Calculated properties

single lead atom on the (111) face of palladium / PBEsol / distance to the nearest Pd atom (at its lowest site) 2.66 Å / height above the clean surface's outermost atom (at its lowest site) 2.13 Å / Bader charge (at its lowest site) 0.62 e / magnitude of its Hirshfeld spin moment (at its lowest site) 0.00 μB / energy in the hcp hollow less that in the fcc hollow -0.025 eV